Simulation summary

compound	space group	system	method	remark	heat of formation [eV atom⁻¹]	lab value
Ti3CrW2N6	P-6, #174	-	DFT-PBEsol	-	-1.1	-
W3MoSe5Te3	Pm, #6	-	PBE+D3(BJ)	-	-0.4	-
TaSi3C2Ge2	Cmm2	-	DFT-PBE	-	0.3	-
Ga7N3As3Bi	R3m, #160	-	DFT (LDA)	-	-0.1	-
Ge2ZrSnO6	I4mm, #107	-	DFT-PBEsol	-	-1.8	-
RuNiGe2	P21, #4	-	DFT-PBE	-	-0.3	-
Pb2HfTiO6	Amm2, #38	-	SevenNet-l3i5 (machine-learned potential)	-	-2.4	-
CdI2-type FeBr2	-	-	SevenNet-0 (machine-learned potential)	doubtful: it includes the strain energy of another functional's geometry	-0.5	formation enthalpy -57.15 kcal/mol, or -0.8261 eV/atom (298 K)
Na2SrGeS4	I-42m, #121	-	DFT-r2SCAN	-	-1.4	-
ordered Sn0.5Si0.5O2	Pmma, #51	-	LAK	doubtful: it includes the strain energy of another functional's geometry	-2.2	-
ordered Ta0.5Nb0.5P	Pmm2, #25	Pmm2 order with 12% unlike pairs	LAK	doubtful: it includes the strain energy of another functional's geometry	-1.0	-
Nb3ZrN4	C2/m, #12	-	PET-MAD-S 1.6 (machine-learned potential)	-	-1.4	-
Ba2FeTaO6	P4/mmm, #123	-	DFT-PBE	not the ground state	-2.5	-
Sc3CoGe3	Pnma	-	DFT-PBE	-	-0.8	-
Zn2VAsO7	C2/m, #12	C2/m order with 100% unlike pairs	DFT-PBEsol	-	-1.7	-
NaReO4	I41/amd, #141	-	DFT (LDA)	doubtful: it includes the strain energy of another functional's geometry	-2.0	NaReO4 (I41/a): formation enthalpy -1.803 eV/atom (298 K)
Sr2AlNbO6	P4/mmm, #123	-	r²SCAN+rVV10	doubtful: it includes the strain energy of another functional's geometry	-3.3	-
Sn5S3Te2	R-3m	-	DFT-PBE	doubtful: it includes the strain energy of another functional's geometry	-0.3	-
ordered Zn0.75Cd0.25Te	P63mc, #186	-	DFT-r2SCAN	-	-0.6	-
Sn6SSe5	P2/m, #10	-	SevenNet-l3i5 (machine-learned potential)	-	-0.4	-
Mg10RhNi3	P63/mmc, #194	-	DFT-PBE	-	-0.2	-
GaAlNP	P3m1, #156	-	DFT-PBE	-	-0.4	-
SnGeSTe	R3m	-	rev-vdW-DF2	-	-0.3	-
In3BP4	Pm, #6	-	DFT-PBE	-	0.0	-
Fe2Co2Ni	R3m, #160	-	DFT-PBE	-	0.0	-
Bi2Se2Te	I-4m2	-	RPBE	-	-0.1	Bi2Se2Te (R-3m): formation enthalpy -128 kJ/mol
ZrTaNb4N6	C2/m, #12	-	vdW-DF2	doubtful: it includes the strain energy of another functional's geometry	-1.2	-
SnPbSeTe	R3m, #160	-	DFT-r2SCAN	doubtful: it includes the strain energy of another functional's geometry	-0.4	-
P2Se5	Fdd2, #43	-	MS2	doubtful: it includes the strain energy of another functional's geometry	0.1	-
AuAg2CuIn12	Pmm2, #25	-	DFT-PBEsol	-	0.0	-
AlBP2	P3m1, #156	-	DFT (LDA)	-	-0.2	-
AlNbO4	P21, #4	-	DFT-PBE	-	-2.7	-